First-principles data

Formula & Space group & Theory & Result & experiment \\
\hline
FeBe3 & Pm-3m & r2SCAN meta-GGA & largest atomic moment 1.85 μB; magnetisation 0.59 T; size of the spin polarisation at Fermi level 57 %; lead of parallel spins over the best other order 184 meV per magnetic atom & - \\
HB$_3$O$_5$ & No. 4 & r2SCAN meta-GGA & volume 6.8 Å³/atom & - \\
ZnIn$_2$S$_4$ (ZIS) & No. 36 & DFT (PBE) & density 4.58 g/cm³; energy above competing phases 133 meV/atom; cohesive energy 3.08 eV/atom & ZnIn2S4 ((III)a layered polytype, R3m): density = 4.38 g/cm³ \\
CsLuS$_2$ & No. 166 & an optimally tuned hybrid (PBE-based, with a spin-orbit correction) & calculated excess of the least direct gap over the band gap, by the optimally tuned hybrid 0.79 eV & - \\